First-principles data

Mo3Si(100) [Pm-3n]/Ni(100) [Fm-3m] interface; r2SCAN+rVV10; work of separation 5.09 J/m²; shortest distance across 2.29 Å; contact potential -0.35 eV
Ba2PdF6(100) [Cmce]/CdZnTe2(001) [P-4m2] [zincblende (100)] interface; r2SCAN+rVV10; work of separation 0.94 J/m²; shortest distance across 2.01 Å; interface dipole -0.70 eV
film of Zr3Mg on amorphous SiO2; r2SCAN with HSE06 band edges (remark: a learned potential made the glass; doubtful); hole barrier 5.835 eV
NiAl(110) [Pm-3m] on top of Cu3AsS4(010) [Pmn21]; r2SCAN+rVV10 with HSE06 band edges (remark: this method failed a lab check: a barrier's change between two metals on one substrate); electron barrier 0.49 eV; hole barrier 0.48 eV
NbNi3/GaAs(001) stack; r2SCAN with HSE06 band edges (remark: this method failed its lab check); electron barrier 0.72 eV; hole barrier 0.50 eV
largely disordered Ti3Cd on amorphous ZrO2 with 7 O/nm² between them; r2SCAN with HSE06 band edges (remark: a learned potential made the glass; doubtful); hole barrier 4.332 eV
YCu2/AlGaN2(10-10) stack; DFT-r2SCAN; interface energy 0.06 J/m²
LaOBr(001) [P4/nmm]/KNO3(11-20) [R3m] interface; r2SCAN+rVV10; work of separation 0.23 J/m²; shortest distance across 2.78 Å; interface dipole 1.07 eV
LaGa2(0001) [P6/mmm]/Ti5Te4(110) [I4/m] interface; r2SCAN+rVV10; work of separation 1.56 J/m²; shortest distance across 2.88 Å; contact potential -0.42 eV
film of TiZn on amorphous Al2O3; r2SCAN with HSE06 band edges (remark: a learned potential made the glass; doubtful); hole barrier 4.578 eV
film of As2Se3(010) [P21/c] on Pb2ZrTiO6(110) [I4mm] [perovskite (100)]; r2SCAN+rVV10 with HSE06 band edges; valence offset (film less substrate) -0.05 eV
I4mm BaSrTi2O6(110) [perovskite (100)] on Imma SiB3(110); r2SCAN+rVV10; work of separation 2.44 J/m²; shortest distance across 1.44 Å; interface dipole -0.49 eV
P-6m2 TaN(10-10) on I4/mmm Ba2SnO4(001); r2SCAN+rVV10 (remark: this method failed a lab check: work of separation); work of separation 0.72 J/m²
Fm-3m VN(100) on P63mc MgTe(10-10); r2SCAN+rVV10; shortest distance across 2.13 Å; interface dipole -1.19 eV
Ag3Sn/β-Ga2O3(100) stack; r2SCAN with HSE06 band edges (remark: this method failed its lab check); electron barrier 0.53 eV; hole barrier 3.66 eV
film of LaNbO4(110) [C2/c] on TiNb3O6(11-20) [R-3]; r2SCAN+rVV10 with HSE06 band edges; valence offset (film less substrate) -1.81 eV; conduction offset (film less substrate) 2.10 eV